Computed values

At the RPBE level, H diffusion along the coincidence interface of Ru(0001) with Ti(0001) (CSL-type match of 16:13 surface cells, in-plane rotation 13.9°, Ti strain 2.2% and 2.2%) (remark: the same calculation in r2SCAN missed its lab check; an idealized interface; the defect probably lies lower away from the interface) shows an energy of the interstitial H above the most stable state of H there of 0.00 eV.